First-principles data

We ran PBE+D3(BJ) on a (111)-oriented film of SrF2 (about 10 Å thick, with Cl for the outermost F) and found that its computed smallest direct gap is 5.377 eV. We ran DFT-r2SCAN on PbSnSeTe(11-20) (space group R3m) (4.4 Å film) and found that its electron affinity is 3.48 eV. When MgGa2SnN4 (space group Pm) is calculated with MACE-MPA-0 (machine-learned potential), the formation energy is -0.42 eV per atom. We ran WC on the (100) surface of TiSi (space group Cmmm) (10.9 Å film) and found that its work function is 3.65 eV. When ZrTaC2 (space group R-3m) is calculated with DFT-PBE, the lattice constant a is 3.233 Å and the lattice constant c is 15.94 Å. We ran DFT-PBEsol on Ir_{i}[0] in IrSi2 (space group Fm-3m) (48-atom cell) and found that its density of states within about 0.4 eV of the Fermi level is 0.317 states/eV per atom. We ran DFT-PBEsol on MnP-type WP(001) (space group Pnma) (6.2 Å film) and found that its mean distance to the nearest neighbour is 2.440 Å, its distance between the film's outermost nuclei is 5.274 Å and its shortest distance between two atoms is 2.433 Å. We ran DFT-PBEsol on LiAg(10-10) (space group R-3m) (5.1 Å film) and found that its density of states within about 0.2 eV of the Fermi level is 0.361 states/eV per atom.